{"formula": "Ta2Ni3Ge", "sg": "P63/mmc", "xc": "r2SCAN", "B_0 [GPa]": 231}
{"formula": "W7Mo", "sg": "R-3m, #166", "xc": "PBEsol", "B_0 [GPa]": 318}
{"formula": "Cs3BaCu4(SO4)8", "sg": "P1, #1", "xc": "r2SCAN+U", "B_0 [GPa]": 37}
{"formula": "Mg2MnF6", "sg": "P-31m, #162", "xc": "r2SCAN+U", "B_0 [GPa]": 95}
{"formula": "Ba24NbMo7O48", "sg": "P1", "xc": "r2SCAN", "B_0 [GPa]": 88}
{"formula": "V5Ge3B", "sg": "P63/mcm, #193", "xc": "r2SCAN", "B_0 [GPa]": 134}
{"formula": "Nb4O5", "sg": "Cmmm", "xc": "r2SCAN", "B_0 [GPa]": 229}
{"formula": "majindeite (Mg2Mo3O8)", "xc": "r2SCAN+U", "B_0 [GPa]": 179}
{"formula": "Zr3C2Sb", "sg": "P63/mmc, #194", "xc": "r2SCAN", "B_0 [GPa]": 162}
{"formula": "BaMn2O4", "sg": "P21/m, #11", "xc": "r2SCAN+rVV10", "B_0 [GPa]": 104}
{"formula": "Hf2TaMn3", "sg": "P63/mmc", "xc": "r2SCAN+rVV10", "B_0 [GPa]": 109}
{"formula": "Gd2PI2", "sg": "P-3m1, #164", "xc": "r2SCAN+rVV10", "B_0 [GPa]": 31}
{"formula": "YHf2B6", "sg": "P6/mmm, #191", "xc": "r2SCAN", "B_0 [GPa]": 224}
{"formula": "Ba2LaAg5Se6", "sg": "C2/m, #12", "xc": "r2SCAN+rVV10", "B_0 [GPa]": 51}
{"formula": "La2PbHO", "sg": "P4/nmm", "xc": "r2SCAN+rVV10", "B_0 [GPa]": 61}
{"formula": "Mn5Co24", "sg": "I-43m", "xc": "r2SCAN", "B_0 [GPa]": 192}
{"formula": "Hf6Zr3N", "sg": "R-3m", "xc": "r2SCAN+rVV10", "B_0 [GPa]": 120}
{"formula": "TbCuOS", "sg": "P4/nmm, #129", "xc": "r2SCAN", "B_0 [GPa]": 101}
{"formula": "GaAsO4", "sg": "Cmmm, #65", "xc": "r2SCAN", "B_0 [GPa]": 218}
{"formula": "MnPt5Si", "sg": "P4/mmm, #123", "xc": "r2SCAN", "B_0 [GPa]": 223}
{"formula": "Ti4MoCo", "sg": "Cmmm, #65", "xc": "PBEsol", "B_0 [GPa]": 153}
{"formula": "dolomite-type SrSn(BO3)2", "xc": "r2SCAN+rVV10", "B_0 [GPa]": 122}
{"formula": "PtCr2O8", "sg": "P-3, #147", "xc": "r2SCAN+rVV10", "B_0 [GPa]": 32}
{"formula": "Mn3Fe", "sg": "P1, #1", "xc": "r2SCAN", "B_0 [GPa]": 75}